RPBE predicts that adsorbed N atom on the bare (110) surface of copper (coverage 0.93 per nm²) has a minimum N-Cu distance between adsorbate N and surface Cu of 1.98 Å.